Simulation summary

When a Ga atom (neighbours O at 1.83, 1.90, 2.12 and 2.24 Å; H at 1.58 Å; nearest metal Ga at 2.88 Å; 1.58 Å from the defect) at an O vacancy holding two H (charge +2; as one H on metal and a hydroxyl; the missing O was bonded to 3 Ga; nearest metals Ga at 1.9 Å, Ga at 2.2 Å, Ga at 2.3 Å, In at 3.5 Å and Ga at 3.7 Å) in In-Ga-O in the amorphous phase (In:Ga at. ratio 1:5) is calculated with DFT (r2SCAN) (remark: not checked against measurements; a learned potential made the glass; without the cell's charged background, about 0.2 eV higher per unit of positive charge; with the core hole its sign may differ), the initial-state ΔBE(Ga 1s) vs. the Ga mean in the defect-free film is 0.36 eV and the Ga 1s binding energy shift without final-state effects, relative to the same atom in the absence of the defect is 0.06 eV.
We ran DFT (r2SCAN) on a Ga atom (bonded to 5 O; 3.46 Å from the defect) at interstitial H (charge -1; as H on metal; nearest metals In at 1.8 Å, In at 2.0 Å, Ga at 3.2 Å, Zn at 3.3 Å and Ga at 3.5 Å) in amorphous multicomponent oxide with In, Ga and Zn cations in a mole ratio of 3:1:1 (remark: not checked against measurements; a learned potential made the glass; usually not the lowest form at this charge; without the cell's charged background, about 0.2 eV higher per unit of positive charge; with the core hole its sign may differ) and found that its initial-state ΔBE(Ga 1s) vs. the Ga mean in the defect-free film is 0.08 eV and its Ga 1s binding energy shift without final-state effects, relative to the same atom in the absence of the defect is -0.07 eV.
We ran DFT (r2SCAN) on a Ga atom (bonded to 4 O; 3.26 Å from the defect) at an O vacancy holding one H (charge -1; as H on metal; the missing O was bonded to 2 Ga and 1 Zn; nearest metals Zn at 1.7 Å, Ga at 1.7 Å, Ga at 2.1 Å, Zn at 3.4 Å and Ga at 3.5 Å) in Ga-Zn-O in the amorphous phase (Ga:Zn at. ratio 1:1) (remark: not checked against measurements; a learned potential made the glass; metals trap two of the electrons; without the cell's charged background, about 0.2 eV higher per unit of positive charge; with the core hole its sign may differ) and found that its initial-state ΔBE(Ga 1s) vs. the Ga mean in the defect-free film is -0.42 eV and its Ga 1s binding energy shift without final-state effects, relative to the same atom in the absence of the defect is 0.08 eV.
When a Ga atom (bonded to 4 O; 3.07 Å from the defect) at interstitial H (charge +1; as a hydroxyl; nearest metals Ga at 2.5 Å, Ga at 2.6 Å, Ga at 2.7 Å, Zn at 2.9 Å and Ga at 2.9 Å) in amorphous Ga-Zn oxide (Ga:Zn = 2:1) is calculated with DFT (r2SCAN) (remark: not checked against measurements; a learned potential made the glass; includes a lasting rearrangement of the glass; without the cell's charged background, about 0.2 eV higher per unit of positive charge; with the core hole its sign may differ), the initial-state ΔBE(Ga 1s) vs. the Ga mean in the defect-free film is -0.15 eV and the Ga 1s binding energy shift without final-state effects, relative to the same atom in the absence of the defect is 0.05 eV.
When a Ga atom (with a share of the trapped electrons; neighbours O at 1.88, 1.89 and 1.97 Å; nearest metal Zn at 2.33 Å; 3.94 Å from the defect) at interstitial H (charge -1; as a hydroxyl; nearest metals Zn at 2.4 Å, Ga at 2.5 Å, Zn at 2.6 Å, Ga at 2.6 Å and In at 3.1 Å) in amorphous In-Ga-Zn oxide (In:Ga:Zn = 1:4:1) is calculated with DFT (r2SCAN) (remark: not checked against measurements; a learned potential made the glass; metals trap two of the electrons, and in HSE06 such forms are almost never as stable as charge +1; includes a lasting rearrangement of the glass; without the cell's charged background, about 0.2 eV higher per unit of positive charge; with the core hole its sign may differ), the initial-state ΔBE(Ga 1s) vs. the Ga mean in the defect-free film is -0.33 eV and the Ga 1s binding energy shift without final-state effects, relative to the same atom in the absence of the defect is -0.32 eV.
We ran DFT (r2SCAN) on a Ga atom (with a share of the trapped electrons; neighbours O at 1.81, 1.85, 1.87 and 1.94 Å; nearest metal Ga at 2.77 Å; 3.61 Å from the defect) at an O vacancy (charge 0; the missing O was bonded to 3 Ga; nearest metals Ga at 2.1 Å, Ga at 2.1 Å, Ga at 2.3 Å, Ga at 3.0 Å and Ga at 3.2 Å) in Ga2O3 with an amorphous structure (remark: not checked against measurements; a learned potential made the glass; with the core hole its sign may differ) and found that its initial-state ΔBE(Ga 1s) vs. the Ga mean in the defect-free film is -0.57 eV and its Ga 1s binding energy shift without final-state effects, relative to the same atom in the absence of the defect is 0.11 eV.
When a Ga atom (bonded to 4 O; 2.90 Å from the defect) at an O vacancy with one H 2.9 Å away (charge -1; as H on metal; the missing O was bonded to 1 In and 2 Ga; the metals nearest to the vacant site are Ga at 1.4 Å, Ga at 1.6 Å, In at 2.2 Å, Ga at 2.8 Å and Ga at 3.5 Å) in amorphous multicomponent oxide with In, Ga and Zn cations in a mole ratio of 2:3:1 is calculated with DFT (r2SCAN) (remark: not checked against measurements; a learned potential made the glass; metals trap two of the electrons, and in HSE06 such forms are almost never as stable as charge +1; without the cell's charged background, about 0.2 eV higher per unit of positive charge; with the core hole its sign may differ), the initial-state ΔBE(Ga 1s) vs. the Ga mean in the defect-free film is -0.12 eV and the Ga 1s binding energy shift without final-state effects, relative to the same atom in the absence of the defect is -0.41 eV.
We ran DFT (r2SCAN) on a Ga atom (bonded to 4 O; 1.83 Å from the defect) at an O vacancy with one H 4.4 Å away (charge +1; as H on metal; the missing O was bonded to 2 Ga and 1 Zn; the metals nearest to the vacant site are Ga at 1.8 Å, Ga at 2.0 Å, Zn at 2.7 Å, Zn at 2.9 Å and Zn at 3.2 Å) in non-crystalline InGaZnO4 formed by cooling at 3 kelvin per picosecond (remark: not checked against measurements; a learned potential made the glass; without the cell's charged background, about 0.2 eV higher per unit of positive charge; with the core hole its sign may differ) and found that its initial-state ΔBE(Ga 1s) vs. the Ga mean in the defect-free film is 0.34 eV and its Ga 1s binding energy shift without final-state effects, relative to the same atom in the absence of the defect is 0.41 eV.